First-principles data

In-Ga-Zn oxide (amorphous, 1:3:6 metal atomic ratio), Zn atom (bonded to 4 O; 3.75 Å from the defect) at an O vacancy holding one H (charge -1; as H on metal; the missing O was bonded to 1 Ga and 3 Zn; nearest metals Zn at 1.4 Å, Zn at 1.4 Å, Zn at 1.6 Å, Zn at 3.4 Å and Zn at 3.4 Å) | r2SCAN (remark: not checked against measurements; a learned potential made the glass; metals trap two of the electrons, and in HSE06 such forms are almost never as stable as charge +1; without the cell's charged background, about 0.2 eV higher per unit of positive charge; with the core hole its sign may differ) | initial-state Zn 1s binding energy relative to the average for zinc in the defect-free film: 0.26 eV | initial-state Zn 1s core-level binding energy shift relative to the same atom in the defect-free structure: 0.13 eV
Sc-doped wurtzite GaN with Sc on 58.3% of cation sites, fully relaxed Sc28Ga20N48 supercell, one special quasi-random structure | LDA (remark: the same calculation in r2SCAN+rVV10 missed its lab check) | ε∞ perpendicular to c: 6.66 | extraordinary component of the high-frequency dielectric tensor, E ∥ c: 7.15